Simulation summary

[DFT (PBEsol)] cubic FeMo (Pm-3m): formation energy from the elements = 0.2 eV/atom
[r2SCAN meta-GGA] monoclinic FeCo6Ga3 (P21/m): formation energy from the elements = -0.2 eV/atom
[r2SCAN+D3(BJ)] CaCuOSe (P4/nmm) (remark: doubtful: it includes the strain energy of another functional's geometry): formation energy from the elements = -1.2 eV/atom
[PET-OMat-S (machine-learned potential)] Fe2Co2Pt4Ni5 (Cm): formation energy from the elements = -0.1 eV/atom
[PET-OMat-S (machine-learned potential)] BaCuAs (I41md): formation energy from the elements = -0.7 eV/atom
[vdW-DF] orthorhombic HfNb3Pt8 (Immm) (remark: doubtful: it includes the strain energy of another functional's geometry): formation energy from the elements = -0.8 eV/atom
[MS-PBEl] rhombohedral In7Bi3As2Sb2 (R3m) (remark: doubtful: it includes the strain energy of another functional's geometry): formation energy from the elements = -0.1 eV/atom
[r2SCAN meta-GGA] rhombohedral Au2SbSe (R-3m): formation energy from the elements = 0.0 eV/atom
[RPA@r2SCAN] trigonal Ta2MoSiC4 (P3m1): formation energy from the elements = 0.2 eV/atom
[TM] MoNi7 (Fm-3m) (remark: doubtful): formation energy from the elements = 0.1 eV/atom
[HSE06 hybrid DFT] cubic TiRhCoZn (F-43m): formation energy from the elements = -0.5 eV/atom
[PET-OMAD-S (machine-learned potential)] Ge2Sn2STe3 (P4/mmm): formation energy from the elements = -0.2 eV/atom
[MS1] monoclinic Mg2P2O7 (P21/c) (remark: doubtful: it includes the strain energy of another functional's geometry): formation energy from the elements = -2.7 eV/atom
[DFT-LDA] K2Mg2SbBi (P4mm): formation energy from the elements = -0.6 eV/atom
[vdW-DF] Pb7Se6Te (R3m) (remark: doubtful: it includes the strain energy of another functional's geometry): formation energy from the elements = -0.4 eV/atom
[DFT (PBEsol)] orthorhombic TaTi3C2Si2 (Pmm2): formation energy from the elements = -0.4 eV/atom
[MACE-MPA-0 (machine-learned potential)] Ag2SnSTe2 (P3m1): formation energy from the elements = -0.1 eV/atom
[DFT-LDA] orthorhombic TaSi2 (Pnma): formation energy from the elements = -0.4 eV/atom [lab value: TaSi2 (P6222): formation enthalpy = -116.8 kJ/mol]
[SCAN] cubic Fr2KAlCl6 (Fm-3m): formation energy from the elements = -2.1 eV/atom
[OFR2] orthorhombic TiNi3Al5 (Imm2) (remark: doubtful: it includes the strain energy of another functional's geometry): formation energy from the elements = -0.4 eV/atom
[WC] hexagonal TiCo6Ge6 (P6/mmm) (remark: doubtful: it includes the strain energy of another functional's geometry): formation energy from the elements = -0.4 eV/atom
[DFT (PBEsol)] trigonal HfRh2P2 (P-3m1): formation energy from the elements = -1.0 eV/atom
[r2SCAN meta-GGA] Ba4Mo2SO7 (C2/m): formation energy from the elements = -2.4 eV/atom
[r2SCAN meta-GGA] Al3SiCP2N (Cm): formation energy from the elements = -0.5 eV/atom
[DFT (PBEsol)] tetragonal FeCu3 (I4/mmm): formation energy from the elements = 0.2 eV/atom
[rev-vdW-DF2] rhombohedral Ge3Sb2Se2Te4 (R3m): formation energy from the elements = -0.1 eV/atom
[MACE-MPA-0 (machine-learned potential)] trigonal Ti3V3C4 (P3m1): formation energy from the elements = -0.5 eV/atom
[r2SCAN+rVV10] tetragonal LaZr2Ir2 (I4/mmm) (remark: doubtful: it includes the strain energy of another functional's geometry): formation energy from the elements = -0.9 eV/atom
[SevenNet-0 (machine-learned potential)] monoclinic Y2WMoGe2C (Cm): formation energy from the elements = -0.6 eV/atom
[MACE-MPA-0 (machine-learned potential)] orthorhombic ordered In0.75Al0.125Ga0.125Sb (Amm2): formation energy from the elements = -0.1 eV/atom
[HSE06 hybrid DFT] rhombohedral ScInGaTiO6 (R3): formation energy from the elements = -2.5 eV/atom
[rVV10] rhombohedral Pb2GeI6 (R-3m): formation energy from the elements = -0.9 eV/atom